Calculated properties

With RPA@r2SCAN, we obtain for cubic ordered Na0.125Li0.875 (Im-3m) (remark: doubtful: it includes the strain energy of another functional's geometry) an energy of mixing from Na and Li in the Im-3m structure of 18.33 meV/atom.